Simulation summary

r2SCAN run on BaRhCuZn (space group R3m) finished: volume-normalized absorption cross section of a small nanosphere in water (400–700 nm) = 22 μm²/μm³, volume-normalized absorption cross section of a small nanosphere in water (700–1350 nm) = 6.2 μm²/μm³